compound	system	method	remark	result
unsupported (101) nanosheet comprising 6 cationic layers of t-ZrO2 (P42/nmc)	indexed on a 3.6 × 3.6 × 5.2 Å cell, bare, doped with 1 Ta for Zr and 1 N for O per 45 Å² cell, dopants in the middle layers	PBEsol on r2SCAN+rVV10 geometries	not checked against measurements	Ta substitution energy, monoclinic TaON in, monoclinic ZrO2 out 0.676 eV per Ta; magnitude of the doping-induced change in the vacuum-level step 0.09 eV
a free-standing (001) film of 6 cation layers cut from monoclinic (P21/c) HfO2	2×1 cell, bare, doped with 1 Ta for Hf and 1 N for O per 53 Å² cell, dopants in the outermost cation layer	one-shot HSE06 on r2SCAN+rVV10 orbitals and geometries	not checked against measurements	Ta substitution energy, monoclinic TaON in, monoclinic HfO2 out -0.100 eV per Ta